revTPSS predicts that LaZnSi (space group P4/nmm, #129) has a mean density of states in a window of roughly ±0.2 eV centred on E$_F$ of 0.901 states/eV per atom.